First-principles data

Within LDA (VWN), As$_4$CoMn (P2/m) is found to have a magnetic moment of 0.12 Bohr magnetons per atom.

CoCuNi (P3m1) was studied in LDA, where its magnetic moment equals 0.68 Bohr magnetons per atom.

Within LDA, CoFe$_2$Mn$_2$NiPt$_2$ (Pm) (1 + 1 superlattice) is found to have a magnetic moment of 1.67 Bohr magnetons per atom.

CsVBr3 (P63/mmc) was studied in RPBE (remark: not the ground state), where its magnetic moment equals 0.60 Bohr magnetons per atom.

Heusler Co$_2$SnV was studied in LDA, where its magnetic moment equals 0.63 Bohr magnetons per atom. In the lab, Co2SnV (Fm-3m) shows a saturation moment per atom of 0.302 μB (L2_1 Heusler).

Within TPSS, ThCr2Si2-type SrCo2P2 (I4/mmm) is found to have a magnetic moment of 0.16 Bohr magnetons per atom.

fcc Ni was studied in PBE+SOC, where its magnetic moment equals 0.60 Bohr magnetons per atom. In the lab, Ni (Fm-3m) shows a saturation moment per atom of 0.6 μB (bulk).

Within WC, MnAs (Pnma) is found to have a magnetic moment of 0.84 Bohr magnetons per atom. In the lab, MnAs (phase not stated) shows a saturation moment per atom of 1.7 μB (low-temperature saturation value).

CuFe$_2$NiPt$_4$ (P4/mmm) (1 + 1 superlattice) was studied in PBE (remark: not the ground state), where its magnetic moment equals 1.09 Bohr magnetons per atom.

NiPtFe2 (P4/mmm) (4 + 4 superlattice) was studied in PBE, where its magnetic moment equals 1.65 Bohr magnetons per atom.

Within r²SCAN+rVV10, Hf$_2$N$_6$NbVZr$_2$ (P3m1) (1 + 1 superlattice) (remark: not the ground state) is found to have a magnetic moment of 0.00 Bohr magnetons per atom.

Within LAK, CoOTeZn (P3m1) is found to have a magnetic moment of 0.66 Bohr magnetons per atom.

Within PBEsol, AlCo$_2$Cu$_2$In (P3m1) (2 + 2 superlattice) is found to have a magnetic moment of 0.41 Bohr magnetons per atom.

CoCu$_2$Pt (P4mm) was studied in SCAN, where its magnetic moment equals 0.52 Bohr magnetons per atom.

Within PBEsol, CoFe$_2$Ni$_2$Pd$_2$Pt (Pmmm) (2 + 2 superlattice) is found to have a magnetic moment of 1.30 Bohr magnetons per atom.

Within PBEsol, a sheet of VS2 (two layers, turned 180°, S over S) is found to have a magnetic moment of 0.19 Bohr magnetons per atom.